Compound  Space group  System  Functional  Remark  Initial-state C 1s binding-energy shift from the perfect crystal (one atom 0.8 Å from the defect's centre) [eV]  Initial-state C 1s binding-energy shift from the perfect crystal (mean over 3 atoms 2.2 Å from the defect's centre, the lower in value of 2 sorts there) [eV]  Initial-state C 1s binding-energy shift from the perfect crystal (one atom 2.2 Å from the defect's centre, the higher in value of 2 sorts there) [eV]  Initial-state Si 2p binding-energy shift from the perfect crystal (mean over 3 atoms 3.1 Å from the defect's centre, the lower in value of 2 sorts there) [eV]  Initial-state Si 2p binding-energy shift from the perfect crystal (mean over 3 atoms 3.1 Å from the defect's centre, the higher in value of 2 sorts there) [eV]  Initial-state C 1s binding-energy shift from the perfect crystal (one atom 3.3 Å from the defect's centre) [eV]
4H-carborundum  P63mc  native C interstitial next to a vanadium dopant on a Si site, 4H, q = -1, Si site with 4 C at 1.88–1.89 Å and C site with 4 Si at 1.89 Å  r²SCAN  such values missed their lab check  -0.90  -1.21  -0.69  -0.46  -0.36  0.12